Calculated properties

compound; system; method; distance from Ca to its nearest bonded neighbour at the lowest-energy domain-wall site [Å]; net Bader charge of Ca at its preferred position at the wall [e]; shortest bond length of Ca in the energetically favoured domain [Å]; Bader charge on Ca in the energetically favoured domain [e]
Ca replacing Ba at the 180° (100) DW in tetragonal-phase BaTiO3; SrTiO3-clamped a and b axes, net charge 0 on the defect, crystal coordinates (0, 0, 0) in the non-polar parent cell, defect density on the wall 1 per 65 Å²; r2SCAN+rVV10; 2.47; 1.63; 2.47; 1.63